formula & symmetry & functional & m$_e$* [mₑ] \\
\hline
monoclinic C$_{17}$H$_{11}$NO & Pc & r2SCAN+rVV10 & 7.90 \\
rhombohedral Rb$_2$PbPu$_3$O$_{12}$ & R$\bar{3}$m & r2SCAN & 10.00 \\
Cs3ScTa2O8 & P-3m1 & r2SCAN & 1.40 \\
monoclinic Sn$_2$S$_3$ & P2$_1$/m & r2SCAN+rVV10 & 0.47 \\
rhombohedral Ra$_3$Cu$_2$H$_8$ & R$\bar{3}$m & r2SCAN & 0.56 \\
monoclinic Ga$_3$O$_3$N & Pm & r2SCAN & 0.27 \\
orthorhombic CsLiFeS$_2$ & Cmme & r2SCAN & 4.70 \\
triclinic MgZn$_2$Mn$_3$O$_8$ & P1 & r2SCAN+U & 3.40 \\
RbLiSnSe3 & P21/m & r2SCAN+rVV10 & 0.28 \\
tetragonal Cs$_2$K$_5$O$_2$Br$_3$ & I4/mmm & r2SCAN+rVV10 & 0.40 \\
Li2BaZrS4 & I-42m & r2SCAN & 1.10 \\
monoclinic Na$_2$Ge$_3$P$_3$ & C2/m & r2SCAN & 0.68 \\
orthorhombic Mg$_3$TiO$_2$(BO$_3$)$_2$ & Pmc2$_1$ & r2SCAN & 6.00 \\
monoclinic C$_9$H$_{11}$AlN$_2$ & C2/m & r2SCAN+rVV10 & 9.50 \\
monoclinic Ag$_2$CO$_3$ & - & r2SCAN & 0.73 \\
CsTlGeSeS2 & C2/m & r2SCAN+rVV10 & 1.10 \\